| crystal | space group | system | method | remark | result | experiment |
|---|---|---|---|---|---|---|
| Al7TiMo8O24 | Pm | - | r²SCAN+U | the magnetic order is undecided | largest atomic moment 1.73 μB; magnetisation 0.02 T; lead of parallel spins over the best other order -65 meV per magnetic atom | - |
| Ta3Ru5B2 | P4/mbm | - | r²SCAN | - | formation energy -0.58 eV per atom | - |
| Cs2Sr2TiNb2O10 (100) surface | Fmm2 | - | r²SCAN | - | ionization potential 2.77 eV | - |
| Cs2Bi6O3S6Cl2 | C2/m | - | r²SCAN+rVV10 | - | volume 24.8 Å³ per atom | - |
| Sc3Ni7B2 | P63/mmc | - | GGA-PBEsol | - | density 6.69 g/cm³; energy above competing phases -13 meV/atom; states at Fermi level 0.51 per eV per atom | - |
| SrSc11Zr4N16 | I4/mmm | - | r²SCAN | - | net magnetic moment 0.00 μB per atom | - |
| Sr8HgSn7O24 | P-1 | no spin | r²SCANh | - | density 6.60 g/cm³ | - |
| Nb5Ga3Al18 (010) surface | Cmmm | slab: large | RPBE | - | adsorption energy of H by RPBE 0.22 eV; adsorption energy of N by RPBE -0.47 eV; adsorption energy of H less that of N by RPBE 0.69 eV | - |
| WSi2N4 | R-3m | - | r²SCAN | - | volume 10.6 Å³ per atom | - |
| hexagonal dysprosium oxide | - | - | r²SCAN | - | bulk modulus 158 GPa | Dy2O3 (Ia-3): bulk modulus 150 GPa (293 K) |
| Chevrel-phase MgMo3Se4 | P-1 | (100) surface | r²SCAN | on (100), next to Mg and Se | barrier to splitting gaseous H2 in r2SCAN 1.96 eV; barrier to splitting adsorbed H2 in r2SCAN 2.26 eV; transition-state energy for splitting H2 in r2SCAN 1.96 eV; energy of H2's fragments side by side in r2SCAN 1.91 eV | - |
| LiZn10GaGe8Se16S12 | C2 | - | r²SCAN+rVV10 | - | net magnetic moment 0.00 μB per atom | - |
| ZrSi2 (zirconium disilicide) | P6222 | - | r²SCAN+rVV10 | - | bulk modulus 138 GPa | - |
| LiBiO2(OH)2 | C2/m | - | HSE | - | computed least direct gap 2.99 eV | - |
| Ca3GaN3 | P63/m | - | r²SCAN | - | volume 16.0 Å³ per atom | - |
| ZnMo2O4 | C2/c | - | r²SCAN | - | net magnetic moment 0.00 μB per atom | - |
| NaSr4AuS4 | Cmcm | - | r²SCAN | - | net magnetic moment 0.00 μB per atom | - |
| AgFeO2 (silver ferrite) | Pna21 | - | r²SCAN | - | largest atomic moment 3.53 μB; magnetisation 0.00 T; lead of parallel spins over the best other order -393 meV per magnetic atom | - |
| NiSeO3 (nickel selenite) | Pnma | - | r²SCAN+rVV10 | - | density 5.74 g/cm³; cohesive energy 4.27 eV/atom | - |
| Cs3ErAs2 | Ia-3 | - | r²SCAN | - | volume 38.8 Å³ per atom | - |
| KZn3InSe5 | P212121 | - | r²SCAN | - | net magnetic moment 0.00 μB per atom | - |
| In5P8S5 | C2 | - | optB86b-vdW | - | net magnetic moment 0.00 μB per atom | - |
| ZrRh3Au2 | R3m | - | r²SCAN | - | volume 16.5 Å³ per atom | - |
| Li2NiO3 | C2/c | - | r²SCAN+U | - | shear modulus 92 GPa; Young's modulus 224 GPa | - |
| CaGa2O(BO3)2 | R-3c | - | r²SCAN | - | formation energy -2.54 eV per atom | - |
| La3O | I4/mmm | without spin polarization | r²SCAN | - | volume 27.3 Å³ per atom | - |
| Mn2Pt2SbSe (110) surface | P-4m2 | - | r²SCAN | - | surface energy 0.66 J/m² | - |
| Ta3O | C2/m | - | r²SCAN | - | formation energy -0.97 eV per atom | - |
| ZrSiSe (zirconium silicon selenide) | P4/nmm | - | r²SCAN | - | bulk modulus 80 GPa | bulk modulus 80 GPa (tetragonal P4/nmm, 298 K, Birch-Murnaghan fit, B0' = 16, high-pressure synchrotron XRD) |
| MgAl2SiN4 | Pmn21 | - | r²SCAN | - | formation energy -1.50 eV per atom | - |
| Au2Al3Bi | P-3m1 | - | r²SCAN | - | bulk modulus 67 GPa | - |
| La3Bi5O8I8 | Cmm2 | Pb_{Bi} defect | the study of a defect (r²SCAN+rVV10, against HSE06's band edges, with one trapped carrier's self-interaction removed) | - | defect's formation energy in mid-gap, under the growth that favours it 0.37 eV | - |